We ran rVV10 on a free-standing 2D crystal of HfSn2PtSe8 in Cm, No. 8 (2 layers) and found that its IP is 5.8 eV.
When the (001) surface of Y2HfN3 in I4/mmm, No. 139 (14.1 Å film) is calculated with rev-vdW-DF2, the calculated energy gap is 0.0 eV.
We ran LDA on SnSSe in Pccm, No. 49 and found that its volume per atom is 28 Å³ per atom.
We ran rMS-RPBEl on MgCdHg2Te4 in R3m (remark: doubtful: the gap is so narrow that the bands may be crossed or inverted) and found that its calculated energy gap is 0.1 eV.
When an As_S center (site 3 of 5) in Zn7S5Te2 in P1, No. 1 (1 in 10) is calculated with mBEEF, the calculated widest band gap in the vicinity of the Fermi level is 1.560 eV and the calculated E_gap (HOMO-LUMO) is 0.000 eV.
We ran BEEF-vdW on the (110) surface of Pd2NiTe2 in Ibam (10.9 Å film) and found that its E_vac − E_F is 4.8 eV.
When Mg3Zn3S5Se in Cm, No. 8 is calculated with PBEsol (remark: without LO-TO splitting), the maximum zone-center phonon frequency (no LO-TO splitting) is 353 cm^-1.
When Y2VO5 in C2/c, No. 15 is calculated with GW (G₀W₀@r2SCAN), the calculated E_gap (HOMO-LUMO) is 2.462 eV.
We ran r2SCAN on Ti2Co3Al2 in R3m, No. 160 and found that its density of states within about 0.2 eV of the Fermi energy is 0.744 states/eV per atom and its largest local magnetic moment (spin contribution) is 1.522 Bohr magnetons.
We ran r2SCAN+SOC on Pt6SiGe in I-42m and found that its alloy formation enthalpy from the I4/mcm parent compounds Pt3Ge and Pt3Si is 1.649 meV atom⁻¹.
When Si8P7N in Cm is calculated with HSE06, the density is 2.479 g/cm3, the mean NN distance is 2.106 Å, the lattice parameter a is 11.30 Å, the b-axis lattice constant is 6.898 Å, the length of lattice vector c is 7.833 Å and the angle between the a and c axes of the conventional cell is 91.62 deg.
When a free-standing 2D crystal of ordered Hf0.75Ti0.25SSe is calculated with r2SCAN, the IP is 6.0 eV.